{"compound": "tetragonal AgCuCdSnSe4 (001) surface", "space_group": "I-4", "method": "r²SCAN+rVV10", "surface energy σ [J/m^2]": 0.5}
{"compound": "orthorhombic Lu2NiIn2Sn4 (130) surface", "space_group": "Cmmm", "system": "treated as non-magnetic", "method": "r²SCAN", "surface energy σ [J/m^2]": 0.9}
{"compound": "Ni5SiB", "space_group": "P4/nbm", "system": "(211) surface, no spin", "method": "r²SCAN", "surface energy σ [J/m^2]": 2.4}
{"compound": "Sb7(PF6)F34", "space_group": "P-1", "system": "(001) surface", "method": "r²SCAN+rVV10", "surface energy σ [J/m^2]": 0.1}
{"compound": "Pd8Al", "space_group": "I4/mmm", "system": "(301) surface", "method": "r²SCAN", "surface energy σ [J/m^2]": 1.5}
{"compound": "Ti4GeN3", "space_group": "P63/mmc", "system": "(10-11) surface", "method": "r²SCAN", "surface energy σ [J/m^2]": 1.8}
{"compound": "monoclinic KCu2S3 (10-1) surface", "space_group": "P2_1/c", "method": "r²SCAN", "remark": "may be polar", "surface energy σ [J/m^2]": 0.3}
{"compound": "Ag2ZnSnTe3S", "space_group": "Cm", "system": "(001) surface", "method": "r²SCAN+rVV10", "surface energy σ [J/m^2]": 0.4}
{"compound": "L12 Pt3Sn (110) surface", "method": "r²SCAN", "surface energy σ [J/m^2]": 1.6}
{"compound": "Zr2Cr4Si5", "space_group": "Ibam", "system": "(010) surface", "method": "r²SCAN", "surface energy σ [J/m^2]": 1.9}
{"compound": "trigonal SrIr2O6 (10-11) surface", "space_group": "P-31m", "method": "r²SCAN", "surface energy σ [J/m^2]": 0.9}
{"compound": "Li3Zn2SbO6", "space_group": "C2/m", "system": "(11-1) surface", "method": "r²SCAN", "surface energy σ [J/m^2]": 0.9}
{"compound": "monoclinic Ca2TaMoO6 (100) surface", "space_group": "P2_1/c", "method": "r²SCAN+U", "surface energy σ [J/m^2]": 1.6}
{"compound": "Sr3Ga2P4", "space_group": "C2/c", "system": "(010) surface", "method": "r²SCAN", "surface energy σ [J/m^2]": 0.6}
{"compound": "Ti8CN4", "space_group": "P-4m2", "system": "(201) surface", "method": "r²SCAN", "surface energy σ [J/m^2]": 2.3}
{"compound": "orthorhombic MnGe2Se4 (211) surface", "space_group": "Pnma", "method": "r²SCAN", "remark": "may be polar", "surface energy σ [J/m^2]": 0.3}